Computed values

am-InGaZnO4, O atom (bonded to 1 Ga and 3 Zn; 2.73 Å from the defect) at an O vacancy holding one H (charge -1; as H on metal; the missing O was bonded to 2 In and 2 Zn; nearest metals In at 2.0 Å, Zn at 2.0 Å, In at 2.5 Å, Zn at 2.8 Å and Ga at 3.6 Å) by r2SCAN meta-GGA (remark: such values missed their lab check; a learned potential made the glass; it may ionize in a larger cell; metals trap two of the electrons, and in HSE06 such forms are almost never as stable as charge +1) → ¹⁷O QCC (C_Q) 3.58 MHz, EFG asymmetry parameter η 0.85